DFT results

VN in P6̄m2, W substitutional on vanadium; PBEsol on r2SCAN geometries (remark: not checked against measurements); solution energy (against bulk W and bulk V) 1.24 eV